Calculated properties

- Ti2Ir2Co2GaAl (space group P-4m2), neutral Co-on-Ti antisite (site 2 of 2), 32-atom cell, from the pure elements: r²SCAN (remark: doubtful: it includes the strain energy of another functional's geometry) defect formation energy 2.2 eV
- TiPd<sub>4</sub>Al<sub>3</sub> (11-20) (space group R-3m), thickness t = 6.5 Å: HSE06 (remark: doubtful: it includes the strain energy of another functional's geometry) surface energy γ 1.4 J/m²
- LuVO<sub>4</sub> (lutetium orthovanadate) (space group C2/c), Au on the Lu site, sublattice concentration 1/4: r2SCANh computed largest energy gap near the Fermi level 2.265 eV, computed gap between the highest occupied and lowest unoccupied levels 2.265 eV [observed: undoped LuVO4 (I41/amd): band gap = 3.8 eV (single crystal)]
- ordered Sn<sub>0.2</sub>Si<sub>0.8</sub> (space group Imm2): WC (remark: doubtful: it includes the strain energy of another functional's geometry) formation enthalpy 0.1 eV atom⁻¹
- Ti5WGe2Si2 (space group Cmmm), (010) surface, 8.7 Å film: optB88-vdW electronic DOS in a window of about ±0.2 eV centered on the Fermi energy 0.859 states/eV per atom
- Cr<sub>2</sub>Co<sub>3</sub>Ni<sub>3</sub>S<sub>8</sub> (space group F222): PBEsol volume per atom 16 Å³ per atom
- BaMgY<sub>2</sub>O<sub>5</sub> (100) (space group Immm), thickness t = 5.6 Å: HSE06 computed E<sub>g</sub> (direct) 3.111 eV
- TaMo<sub>2</sub>BC (space group Pmc2<sub>1</sub>): r²SCAN average C nearest-neighbor distance 2.296 Å